We ran r2SCAN+rVV10 on K3Po2S (P-62m) and found that its reflectance at 450 nm is 32 %, its reflectance at 550 nm is 38 %, its reflectance at 633 nm is 38 % and its reflectance at 650 nm is 38 %.